MgZnO2(10-10) slab (R-3m), 3.5 Å thick layer / PBEsol+D3 / calculated band gap 1.63 eV; vs observed: Mg0.5Zn0.5O (alloy): band gap 4.5 eV (film, metastable solid solution)
fcc iridium (Fm-3m) / DFT (PBEsol) / density of states within about 0.4 eV of the Fermi level 0.989 states/eV per atom
rutile-type cobalt fluoride, Fe_{Co} defect, biaxial ε∥ = -1.6% on (001), doping level 1/8 / DFT (r2SCAN) (remark: doubtful: it includes the strain energy of another functional's geometry) / substitution energy -0.25 eV
Al2In2P2AsSb (Pmm2) / r2SCAN+D3(BJ)-ATM / longitudinal speed of sound in a polycrystal 5.124 km/s / transverse speed of sound in a polycrystal 2.841 km/s / elastic Debye temperature 320.6 K
K2ClBr(11-20) slab (R-3m), 4.6 Å thick layer / DFT (PBE) / electron affinity 1.65 eV
TiRh(11-20) slab (P-6m2), 7.1 Å thick layer / DFT (PBE) (remark: doubtful: it includes the strain energy of another functional's geometry) / surface energy 1.71 J/m²
SnSi2O6 (C2) / PBE+D3(BJ) (remark: doubtful: it includes the strain energy of another functional's geometry) / formation energy -2.32 eV per atom
monoclinic KO3Cl (P21/m), F substituting for Cl, 1 in 8 / r2SCAN+D3(BJ)-ATM / substitution energy 3.65 eV